Simulation summary

[PBEsol on r2SCAN geometries] K atom inserted into amorphous Ru80P20, relaxed from the largest voids, mean over sites (remark: not checked against measurements; a learned potential made the glass): solution energy (against bulk K) = 3.79 eV